Simulation summary

According to r²SCAN+U, monoclinic Rb4FeCrO8 (rubidium iron chromium oxide) [Cm, #8] has an E_form of -1.72 eV per atom.

According to DFT (r2SCAN), monoclinic KSe3 (potassium selenide) [C2/m, #12] has an E_form of -0.51 eV per atom.

At the r²SCAN+rVV10 level, the (113) surface of tetragonal Mg2Cu2SnGe (magnesium copper tin germanide) [P-4m2, #115] shows a γ_surf of 1.17 J m⁻².

At the DD-r²SCANH with spin-orbit coupling level, cubic NaTlSe (sodium thallium selenide) [F-43m, #216] shows a DD-r²SCANH direct–fundamental gap difference Eg,dir − Eg of 0.65 eV.

At the DFT (r2SCAN) level, monoclinic Na7BiMg2HgTeO12 [P2, #3] shows a modulus of rigidity of 51 GPa and an E of 129 GPa.

According to r²SCAN+rVV10, the (111) surface of tetragonal TlYTe4 (thallium yttrium telluride) [P4/nmm, #129] has a γ_surf of 0.40 J m⁻².

At the r²SCAN+rVV10, from the Fermi surface level, orthorhombic Y3SbTe2 [Immm, #71] shows an average plasma frequency ωp of 4.70 eV.

At the DFT (r2SCAN) level, the (211) surface of tetragonal dihafnium nitride (Hf2N) [P42/mnm, #136] shows a work function of 3.37 eV.

At the DFT (r2SCAN) level, the (211) surface of tetragonal Ca2TiO4 (calcium titanium oxide) [I4/mmm, #139] shows a γ_surf of 1.09 J m⁻².

At the hybrid DFT (HSE06) level, tetragonal Sr4SbNSe [I4mm, #107] shows an E_form of -1.28 eV per atom.

According to DFT (r2SCAN), cubic Mn4Ni3As4 (manganese nickel arsenide) [P-43m, #215] has a cell volume per atom of 15.3 A^3/atom.

According to DFT (r2SCAN), tetragonal YRh2Si2 (yttrium rhodium silicide) [I4/mmm, #139] has an electrical resistivity of a square nanowire 8 nm wide at 300 K (r2SCAN) of 22.8 μΩ·cm.

At the DFT (r2SCAN) level, the (11-20) surface of LiSn4 [P-6m2] shows a γ_surf of 0.36 J m⁻².

According to DFT (r2SCAN), Cs2GaP [Fmmm] has a modulus of rigidity of 6 GPa and an E of 16 GPa.

At the DFT (r2SCAN) level, hexagonal NaSrBi intermetallic [P-62m, #189] shows a net magnetic moment μ of 0.00 μB per atom.

According to r²SCAN+rVV10 with independent particles and HSE06's gap, Cd2AsI [P3m1] has a spread of the absorption onset energy E_onset between polarisations of 1.60 eV, an electronic contribution to the relative permittivity at the independent-particle level of 7.98, a theoretical maximum solar cell efficiency for a film 500 nm thick of 14.8 % and an optical absorption coefficient α at 589 nm of 9.50 per μm.

At the DFT (r2SCAN) level, tetragonal Hf4NbN5 (hafnium niobium nitride) [I4/m, #87] shows a compression modulus of 287 GPa.

At the DFT (r2SCAN) level, titanium silicon carbide MAX phase shows an electrical resistivity of a square nanowire 8 nm wide at 300 K (r2SCAN) of 33.0 μΩ·cm.

At the isotropic Eliashberg theory in r²SCAN level, tetragonal LaRhAs (lanthanum rhodium arsenide) [I41md, #109] (spin-orbit: if heavy) shows a superconducting critical temperature Tc from the isotropic Eliashberg equations of 1.9 K.

According to Boltzmann equation in the hybrid HSE06, monoclinic MnPdPt2O6 (manganese palladium platinum oxide) [P2/m, #10] (remark: without scattering by spins) has a lattice thermal conductivity anisotropy ratio κ_max/κ_min at 300 K (BTE, HSE06) of 1.55, a HSE06 Boltzmann-transport lattice thermal conductivity κl along the poorest-conducting direction at 300 K of 22.09 W/m-K and a directionally averaged HSE06 κL at 300 K of 27.9 W/m-K.

At the DFT (r2SCAN) level, cubic Mn13Co10B6 (manganese cobalt boride) [Fm-3m, #225] (remark: the magnetic order is undecided) shows a net magnetic moment μ of 0.31 μB per atom.

According to r²SCAN+rVV10, monoclinic Cs2HgZn2SnTe6(110) surface [C2/c, #15] (remark: may be polar) has a γ_surf of 0.36 J m⁻².

According to DD-r²SCANH with spin-orbit coupling, tetragonal K2SrV4O12 (potassium strontium vanadium oxide) [P4/nbm, #125] has a calculated electronic band gap of 6.32 eV.

According to r²SCAN+rVV10, the (311) surface of orthorhombic NaInSb4 (sodium indium antimonide) [F222, #22] (remark: may be polar) has a γ_surf of 0.43 J m⁻².

According to DFT (r2SCAN), rhombohedral KSr2P (potassium strontium phosphide) [R-3m, #166] has an E_form of -0.75 eV per atom.

At the DFT (r2SCAN) level, the (112) surface of Zr5Zn4 [I4/mmm] shows a work function of 3.93 eV.

At the DFT (r2SCAN) level, the (100) surface of monoclinic Ga2TaNb3O12 (gallium tantalum niobium oxide) [C2/m, #12] shows a work function of 4.08 eV.

At the DFT (r2SCAN) level, the (010) surface of orthorhombic Ta4MoReN4 (tantalum molybdenum rhenium nitride) [Cmmm, #65] shows a γ_surf of 1.46 J m⁻².

At the r²SCAN+rVV10 level, tetragonal Sc4HO2(101) surface [P-42m, #111] shows a γ_surf of 1.09 J m⁻².

According to DFT (r2SCAN), the (10-10) surface of rhombohedral Ta3N (tantalum nitride) [R-3c, #167] has a γ_surf of 2.82 J m⁻².

At the hybrid DFT (HSE06) level, monoclinic Cs4Si4Te3Se7 [Cc, #9] shows a calculated smallest direct gap of 2.97 eV.

At the DFT (r2SCAN) level, rhombohedral platinum(II) iodide (PtI2) [R-3, #148] shows a modulus of rigidity of 5 GPa and an E of 12 GPa.